Calculated properties

Ti₄Co₇Ge₃Si₃ in #160, Au-on-Co substitution (12-fold site), substituted fraction x = 1/14
functional: DFT-HSE06
remark: doubtful: the cells may differ in a second way, such as a distortion that only some of them made, so their differences needn't come from the stated change
energy of substitution: 1.56 eV

Hf₃RhS₆ in #148, (11-20)-oriented surface, 6.1-Å-thick slab
functional: DFT-r2SCAN
E_surf: 0.71 J/m²

palladium, substitutional Re impurity, 3.7% Re doping
functional: DFT-r2SCAN
electronic DOS in a window of about ±0.4 eV centered on the Fermi energy: 1.464 states/eV per atom

Ca₆InO₈ in #225, neutral H interstitial, 30-site supercell, all Δμ = 0 relative to the elemental phases
functional: DFT-r2SCAN
defect formation energy: -2.54 eV

Mg14NbGa in P-6m2, neutral O interstitial, 32-atom cell
functional: AM05
electronic DOS in a window of about ±0.4 eV centered on the Fermi energy: 0.438 states/eV per atom

La₃Ga₃Al₈ in #71, Si-on-Ga substitution (10-fold site), substituted fraction x = 1/9
functional: DFT-PBEsol
energy of substitution: 0.31 eV

La2Pt3AgSi4 in P-4m2
functional: rVV10
electronic DOS in a window of about ±0.4 eV centered on the Fermi energy: 0.458 states/eV per atom

PdZrMoSe₆ in #8, atomically thin sheet, 1L
functional: HSE06+D3(BJ)
remark: doubtful: it includes the strain energy of another functional's geometry
formation energy from the elements: -0.57 eV/atom

indium(III) nitride, Fe-on-In substitution, substituted fraction x = 1/18
functional: DFT-HSE06
calculated max. energy gap near EF: 0.722 eV
calculated gap between the highest occupied and lowest unoccupied levels: 0.722 eV
net magnetic moment of the simulation cell (spin only): 5 μ_B
largest atomic spin magnetic moment: 4.031 μ_B
experimental value: undoped InN (wurtzite, P63mc): band gap 0.7 eV (298 K, approximate)

Mg₂Cd₃Se₂Te₃ in #119, (100)-oriented surface, 4.5-Å-thick slab
functional: DFT-r2SCAN
E_vac − E_VBM: 5.91 eV

V₂Ti₂O₇ in #2, (010)-oriented surface, 5.0-Å-thick slab
functional: MACE-MPA-0 (machine-learned potential)
E_surf: 0.68 J/m²

geikielite (MgTiO3) in R-3, Ir substituting for Ti, 1 in 8
functional: LAK
remark: doubtful: it includes the strain energy of another functional's geometry
energy of substitution: 8.25 eV

Ag3Hg2In3Te4Se4 in P2
functional: rMS-RPBEl
remark: doubtful: it includes the strain energy of another functional's geometry
Ag₃Hg₂In₃Te₈–Ag₃Hg₂In₃Se₈ mixing energy (P-4 endmembers as reference): 11.08 meV per atom

ScGeSe in P4/nmm
functional: DFT (LDA)
electronic DOS in a window of about ±0.4 eV centered on the Fermi energy: 0.412 states/eV per atom
polycrystalline shear modulus in the Voigt-Reuss-Hill approximation: 59.52 GPa
Young's modulus (Voigt–Reuss–Hill average): 146.8 GPa
stiffness matrix element C11: 190.7 GPa
stiffness matrix element C12: 58.45 GPa
stiffness matrix element C13: 46.84 GPa

Ta₄Nb₃VW₄Mo₄ in #38
functional: PET-MAD-S 1.6 (machine-learned potential)
formation energy from the elements: -0.09 eV/atom

SrNi₂Ge in #166
functional: PET-OMat-S (machine-learned potential)
stiffness matrix element C44: 14.54 GPa
Poisson's ratio (Voigt–Reuss–Hill average): 0.308
polycrystalline P-wave velocity: 4.291 km s⁻¹
aggregate shear-wave velocity VS: 2.258 km s⁻¹
Debye temperature derived from elastic moduli: 279.8 K

Y₂RuNi in #123, (110)-oriented surface, 7.1-Å-thick slab
functional: DFT-HSE06
remark: doubtful: it includes the strain energy of another functional's geometry
E_surf: 1.60 J/m²

Pd₂In₃ in #164, (11-20)-oriented surface, 6.8-Å-thick slab
functional: DFT-HSE06
remark: doubtful: it includes the strain energy of another functional's geometry
E_surf: 0.89 J/m²

Y₆Au₄AlGa in #139
functional: r2SCAN+SOC
remark: doubtful: it includes the strain energy of another functional's geometry
Y₃Au₂Al–Y₃Au₂Ga mixing energy (P4/mmm endmembers as reference): 3.294 meV per atom

Zr₅Te₆ in #164
functional: DFT-r2SCAN
electronic DOS in a window of about ±0.4 eV centered on the Fermi energy: 0.557 states/eV per atom

TaNi in #129, (001)-oriented surface, 5.8-Å-thick slab
functional: WC
remark: doubtful: it includes the strain energy of another functional's geometry
E_surf: 4.01 J/m²

Au4In7Bi in P-43m, neutral In vacancy (site 2 of 3), 24-atom cell
functional: SOGGA
electronic DOS in a window of about ±0.4 eV centered on the Fermi energy: 0.348 states/eV per atom

InAl₅As₃Sb₃ in #156, Ge-on-Sb substitution (site 3 of 3), substituted fraction x = 1/9
functional: PET-OMat-S+D3(BJ) (machine-learned potential)
energy of substitution: 0.53 eV

Mn₂PtPd in #47, (110)-oriented surface, 4.4-Å-thick slab
functional: DFT-PBEsol
remark: not the ground state; doubtful: differences from other cells or methods may come from unequal k-meshes, smearings or other settings
largest atomic spin magnetic moment: 3.916 μ_B

Mg₇In₂Ga in #156, neutral vacant Mg site (next to 4 In and 6 Mg), supercell of 70 atoms
functional: DFT-HSE06
electronic DOS in a window of about ±0.4 eV centered on the Fermi energy: 0.324 states/eV per atom

CsNaCuP in #11
functional: DFT (LDA)
orientationally averaged effective hole mass (harmonic average): 0.838 m₀

IrO2 in P42/mnm, Pd substituting for Ir, 1 in 8
functional: DFT-PBEsol
electronic DOS in a window of about ±0.4 eV centered on the Fermi energy: 0.521 states/eV per atom

Pd₃Cu₃Au₂ in #65
functional: PET-OMAD-S (machine-learned potential)
remark: doubtful: the cell and its end members may not have kept one structure
Pd₃Cu₅–Pd₃Au₅ mixing energy (Cmmm endmembers as reference): -10.98 meV per atom

Ta₄W₃Ir in #47, Zr-on-Ta substitution (next to 2 Ir and 6 W), substituted fraction x = 1/16
functional: r2SCAN-L
remark: doubtful: it includes the strain energy of another functional's geometry
energy of substitution: 0.39 eV

ScAg8 in I4/mmm
functional: PET-OMat-S (machine-learned potential)
formation energy from the elements: -0.08 eV/atom

In6Se5S in P3m1, Cl substituting for S, 1 in 4
functional: HSE06+D3(BJ)
remark: doubtful: a missing or small moment may come from starting with too little spin, or none
net magnetic moment of the simulation cell (spin only): 0.000 μ_B
largest atomic spin magnetic moment: 0.000 μ_B

Y2PdGe in Amm2
functional: rMS-RPBEl
electronic DOS in a window of about ±0.2 eV centered on the Fermi energy: 0.525 states/eV per atom
average vF: 3.456 10⁵ m/s